DFT results

1. loss of one H atom from adsorbed CH$_{3}$CH(CH$_{3}$)CH$_{2}$C(CH$_{3}$)CH$_{3}$ to the Ru(10$\bar{1}$1) surface, leaving CH$_{3}$CH(CH$_{3}$)CHC(CH$_{3}$)CH$_{3}$* and H*: RPBE//rev-vdW-DF2 activation barrier from the adsorbed reactant 0.08 eV
2. dissociation of MoOI* into MoI* and O* on Si-terminated hexagonal MoSi$_{2}$(10$\bar{1}$1): r²SCAN+rVV10//rev-vdW-DF2 (remark: the same calculation in rev-vdW-DF2 missed its lab check) activation barrier from the adsorbed reactant 0.39 eV
3. elementary step CHCHCHCH* → CHCHCH* + CH* on TiN(100) with mixed N/Ti termination: rev-vdW-DF2 (remark: this method missed its lab check) activation barrier from the adsorbed reactant 1.74 eV
4. dissociation of Mo(N(CH$_{3}$)$_{2}$)2* into Mo(N(CH$_{3}$)$_{2}$)* and N(CH$_{3}$)$_{2}$* on Mo(321): rev-vdW-DF2 (remark: this method missed its lab check) activation barrier from the adsorbed reactant 0.38 eV
5. C6* (chain) → 2 CCC* on Rh(111), chain-C6: a chain of bare carbon atoms: optB88-vdW//rev-vdW-DF2 (remark: the same calculation in rev-vdW-DF2 missed its lab check; the surface itself rearranges) activation barrier from the adsorbed reactant 1.65 eV
6. dissociation of adsorbed CH$_{3}$Cl into adsorbed CH$_{3}$ and Cl on the Al/Ni-terminated NiAl(110) surface: RPBE//rev-vdW-DF2 (remark: the reactant is unbound in this method, so this means little) activation barrier from the adsorbed reactant 0.95 eV
7. CCC(a) → C2(a) + C(a), CoSi(100), Co/Si termination: optB88-vdW//rev-vdW-DF2 (remark: the same calculation in rev-vdW-DF2 missed its lab check) activation barrier from the adsorbed reactant 1.28 eV
8. reaction Mo(NH3)* → Mo* + NH3* on Mo/N-terminated β-Mo2N(001): r²SCAN+rVV10//rev-vdW-DF2 (remark: the same calculation in rev-vdW-DF2 missed its lab check) activation barrier from the adsorbed reactant 0.75 eV